Calculations on sigma-5 (210)[001] symmetric tilt grain boundary in fcc Rh with Ta impurity (one solute atom per 0.81 nm²) with DFT (PBEsol) (remark: the same calculation in r2SCAN missed its lab check) yield a solute binding energy at the most stable site relative to a substitutional site in bulk Rh, negative if bound of -0.12 eV.

Calculations on Mg at the coincidence interface of Rh(111) with O-terminated α-quartz SiO2(0001) (one solute atom per 0.81 nm², matched at 13:4 surface cells, rotated by 13.9°, SiO2 strained by -1.5% and -1.5%) with RPBE (remark: not checked against measurements; an idealized interface, with no sites tried inside the SiO2; a lower, rearranged form isn't counted) yield a solute binding energy at the most stable site relative to a substitutional site in bulk Rh, negative if bound of -2.24 eV.